Crystal & Case & Method & Remark & Charge transition level ε(+1/-1) below the CBM using the lowest-energy site of each charge state (-1 state restricted to the hydride) [eV] & Energy separation E$_{C}$ − E$_{T}$ for the +1/-1 transition between the lowest-energy sites of the two charge states [eV] \\
\hline
interstitial hydrogen in amorphous InGaZnO$_{4}$ quenched at 3 K/ps & number of atoms: 168, sample index: 5 & r2SCAN & a learned potential made the glass; not checked against measurements; the RPA puts such levels lower in energy & -0.92 & -0.85 \\